| crystal | symmetry | system | method | remark | computed band gap Eg [eV] | measured |
|---|---|---|---|---|---|---|
| zinc-blende SnS | - | - | PBEsol | - | 0.00 | SnS (orthorhombic, Pnma): band gap 1.08 eV (single crystal, 300 K, indirect, optical absorption) |
| Ta3MoO6 | #146 | -0.5% strain applied along the [0001] axis | PBEsol | - | 0.00 | - |
| ZrGeSiO6 | #3 | fixed TiGeSiO6 cell | HSE06 | - | 6.54 | - |
| Ba2SrPBi | #123 | - | LDA | - | 0.00 | - |
| Bi2InSbTe6 | - | 2D form | HSE06 | - | 1.02 | - |
| PtHf | #123 | - | r²SCAN | - | 0.00 | - |
| In2GaAlSbAs3 | #25 | +2% [010] uniaxial strain, lateral dimensions fixed | PBEsol | doubtful: the gap is so narrow that the bands may be crossed or inverted | 0.03 | - |
| Na2O | Fm-3m | - | TASK | - | 4.33 | - |